{"formula": "Li4Sr2CaGe2N6", "sg": "Cm", "case": "(010) surface", "xc": "DFT (r2SCAN)", "surface energy σ [J/m^2]": 1.02}
{"formula": "Tm3Pt2Ga9(001) surface", "sg": "Immm, #71", "xc": "DFT (r2SCAN)", "surface energy σ [J/m^2]": 1.34}
{"formula": "Sc5O4N2(001) surface", "sg": "Cmcm, #63", "xc": "DFT (r2SCAN)", "surface energy σ [J/m^2]": 1.07}
{"formula": "Zr2BeB3(10-11) surface", "sg": "R-3, #148", "xc": "DFT (r2SCAN)", "surface energy σ [J/m^2]": 2.99}
{"formula": "CePa3C4", "sg": "P4/mmm", "case": "(110) surface", "xc": "r2SCAN+rVV10", "surface energy σ [J/m^2]": 1.37}
{"formula": "Tl2TiO3(201) surface", "sg": "Pnma, #62", "xc": "DFT (r2SCAN)", "surface energy σ [J/m^2]": 0.31}
{"formula": "La3Pd3Bi4(100) surface", "sg": "I-43d, #220", "xc": "r2SCAN+rVV10", "surface energy σ [J/m^2]": 1.04}
{"formula": "Ba3(BO3)P(10-12) surface", "sg": "P6_3/mmc, #194", "xc": "DFT (r2SCAN)", "surface energy σ [J/m^2]": 0.67}